Simulation summary

formula & case & theory & remark & desorption energy of the gaseous byproduct [eV] \\
\hline
(101) surface of α-cristobalite SiO$_{2}$ with 4.9 Q³ silanols per nm² & reaction O-GaMe2* + AcOH → O-GaMe(OAc)* + CH4 (co-reactant's ligand exchange; following O-H* + GaMe3 → O-GaMe2* + CH4; the grafted Ga is bonded to one O and one OH of the surface), 1.63 nm² cell & HSE06-D3(BJ)//r2SCAN+rVV10 with a ωB97M-V cluster correction & not checked against measurements; includes a rearrangement after desorption & -0.19 \\